DFT results

SnZnP$_2$ (space group P$\bar{3}$m1) by DFT (r2SCAN) → cell volume per atom 22.7 Å³/atom
NdPrLi$_2$Te$_4$ (space group P2/m) by DFT (r2SCAN) → cell volume per atom 31.3 Å³/atom
Co$_4$GeP$_3$ (space group P2$_1$/m) by DFT (r2SCAN) → cell volume per atom 11.6 Å³/atom
TaTi$_2$B$_6$ (space group P6/mmm) by DFT (r2SCAN) → cell volume per atom 8.7 Å³/atom